1. gas-phase dissociative ionization e⁻ + GeCl3(NEtMe) → GeCl3⁺ + NEtMe + 2 e⁻: ωB97M-V//ωB97X-D3(BJ) (remark: not checked against measurements) thermodynamic threshold energy at 0 K 11.52 eV
2. aqueous cleavage of the Al-N bond of [Al(OH)3-NH2]⁻ (a cluster model of AlN in an alkali) by H2O2 (keeping its O-O bond), 3 further explicit waters, etchant at 1 mol/L, a path on which the metal first binds the new group: ωB97M-V/SMD//B3LYP-D4 (remark: this method missed its lab check; includes the metal's uptake of water; the metal may hold too few waters) electronic energy of the reactant complex relative to the isolated reactants -130.6 kJ mol⁻¹, electronic energy of the Al–O bond-forming first transition state with respect to the separated reactants -79.7 kJ mol⁻¹, E_el(intermediate) − E_el(separated reactants) with the bond intact and a new non-H2O ligand on the metal -133.8 kJ mol⁻¹, electronic energy change from the isolated reactants to transition state 2 (Al-N bond dissociation) -104.3 kJ mol⁻¹, product complex (PC) electronic energy relative to infinitely separated reactants -122.1 kJ mol⁻¹
3. the reaction AlFI2* → AlI2* + F* on Al-terminated γ-TiAl(110): harmonic transition-state theory on rev-vdW-DF2 (remark: this method missed its lab check on barriers) log10 of the forward rate coefficient in s⁻¹ at 200 °C 7.6, log10 of the forward rate coefficient in s⁻¹ at 300 °C 8.5, log10 of the forward rate coefficient in s⁻¹ at 400 °C 9.2, log10 k_b (s⁻¹ per site, unit coverages) at 300 °C 10.9, log10 of the reaction probability per incident gas molecule at 300 °C 0.0
4. single gas-phase pair of neutral B and V atoms, lowest electronic state found, spin-unrestricted: scalar-relativistic r2SCAN expectation value of the total spin-squared operator S² at r = 0.1 Å 2.00, expectation value of the total spin-squared operator S² at r = 0.125 Å 1.00, expectation value of the total spin-squared operator S² at r = 0.15 Å 1.00, expectation value of the total spin-squared operator S² at r = 0.2 Å 1.00, expectation value of the total spin-squared operator S² at r = 0.25 Å 1.00, expectation value of the total spin-squared operator S² at r = 0.3 Å 1.00
5. clean α-Al2O3(0001) surface, surface Al atom (bonded to 3 O, and to C of the adsorbate; 0.5 Å above the adsorbate-free surface's top heavy atom; one of 2 alike) beside intact adsorbed MgCp2, coverage 0.73 per nm²: r2SCAN+rVV10 (remark: partly dissociated, with a bond stretched by over 18%) min. Al-O bond distance 1.72 Å, largest bond length d(Al–O) 1.80 Å, bond length between surface Al and adsorbate C 2.11 Å
6. monoclinic ZrO2 [P21/c], F on O's site next to Ge on Zr's site, charge +1, on the O site with 3 Zr at 2.05 to 2.16 Å: DFT (r2SCAN) (remark: such values missed their lab check) initial-state shift in O 1s core-electron binding energy (ΔCEBE) from its perfect-crystal value, for a single atom 3.4 Å from the defect center 0.11 eV, initial-state shift in O 1s core-electron binding energy (ΔCEBE) from its perfect-crystal value, for a single atom 3.6 Å from the defect center 0.09 eV, initial-state shift in O 1s core-electron binding energy (ΔCEBE) from its perfect-crystal value, for a single atom 3.7 Å from the defect center 0.20 eV, initial-state chemical shift of the O 1s binding energy with respect to the defect-free host, averaged over 2 atoms located 3.8 Å from the center of the defect 0.16 eV, initial-state shift in O 1s core-electron binding energy (ΔCEBE) from its perfect-crystal value, for a single atom 4.3 Å from the defect center 0.31 eV
7. an isolated pair of neutral Cl and Ga atoms, lowest electronic state found, relative to the separate atoms: scalar-relativistic CCSD(T) (remark: not checked against measurements) pair interaction energy at an interatomic distance of 1.1 Å 50.58 eV, pair interaction energy at an interatomic distance of 1.2 Å 31.97 eV, pair interaction energy at an interatomic distance of 1.3 Å 19.23 eV, pair interaction energy at an interatomic distance of 1.4 Å 10.59 eV, pair interaction energy at an interatomic distance of 1.5 Å 4.824 eV, pair interaction energy at an interatomic distance of 1.6 Å 1.035 eV
8. amorphous In-Ga mixed oxide with a molar In-to-Ga ratio of 1:5, Ga atom (bonded to 4 O; to 5 O without the defect; 3.66 Å from the defect) at an O vacancy (charge 0; the missing O was bonded to 1 In and 3 Ga; nearest metals Ga at 1.3 Å, In at 2.2 Å, Ga at 2.4 Å, Ga at 3.0 Å and In at 3.5 Å): LAK on r2SCAN geometries (remark: such values missed their lab check; a learned potential made the glass) C_Q(⁷¹Ga) -26.2 MHz